Simulation summary

We ran PET-MAD (a learned potential) on the sulfur diffusion step along Si⁰–Si¹⁺–O in SiO2/Si(110) interface model D (entry 16, d(Si–Si) = 2.34 Å, ∠Si–O–Si = 128°) and found that its energy change in the hop is 0.704 eV and its migration barrier is 2.32 eV.
When the O jump along Si(0)-Si(2+)-O in SiO2/Si(001) interface model B (entry 31, Si-Si distance 2.34 Å, Si-O-Si angle 143°) at a strain of +5.0% is calculated with PET-MAD (a learned potential), the energy change in the hop is 4.98 eV and the migration barrier is 5.21 eV.